Calculated properties

formula; symmetry; case; theory; remark; highest Γ-point phonon frequency [cm⁻¹]
Ti2SiGeO8; I-4m2; -; SevenNet-l3i5+D3(BJ) (machine-learned potential); without LO-TO splitting; 956
rock-salt AsY; Fm3̄m; cell parameters taken from NpAs; DFT-r2SCAN; without LO-TO splitting; 165
MnTiCu; P4/nmm; -; PET-OMat-S (machine-learned potential); without LO-TO splitting; 289
CaIr₂Sn₇; I4/mmm; -; DFT-PBEsol; without LO-TO splitting; 184
Na3BiAs6Se12; P-3; -; PET-OMat-S (machine-learned potential); without LO-TO splitting; 269
Cd₄Ge₃Sr; P4/mmm; -; SevenNet-0 (machine-learned potential); without LO-TO splitting; 208
Cd₂Nb₂O₇; C2/m; -; MACE-MPA-0 (machine-learned potential); without LO-TO splitting; 737
CdLaPS; R3̄m; -; PET-MAD-S 1.6 (machine-learned potential); without LO-TO splitting; 263
ordered ZnSe₀.₈Te₀.₂; I4/mmm; -; DFT-PBEsol; without LO-TO splitting; 179
ordered Zr₀.₃₇₅Hf₀.₆₂₅Si; Pm; -; PET-MAD-S 1.6 (machine-learned potential); without LO-TO splitting; 413
FeIr4In3; P4/mmm; -; MACE-MPA-0 (machine-learned potential); without LO-TO splitting; 199
Sr2CaBr6; C2/m; -; PET-OMat-S+D3(BJ) (machine-learned potential); without LO-TO splitting; 204
Al₅Co₄Ta; P4/mmm; -; HISS; without LO-TO splitting; 465
Ge₄Ir₅RuTa₂; I4/mmm; -; MACE-MPA-0 (machine-learned potential); without LO-TO splitting; 202
CoTi₅Zn₄; P4/mmm; -; PET-OMat-S (machine-learned potential); without LO-TO splitting; 258
Ge₅MoNb₂Si; C2; -; DFT-PBEsol; without LO-TO splitting; 367